First-principles data

* trigonal Ga₂SiTe(11-20) surface [P3m1, no. 156], 6.2 Å slab: PET-MAD-S 1.6 (machine-learned potential) surface energy 0.6 J/m^2
* trigonal Co₂Pd(11-20) surface [P-3m1, no. 164], 6.6 Å slab: DFT (LDA) (remark: doubtful: it includes the strain energy of another functional's geometry) surface energy 2.7 J/m^2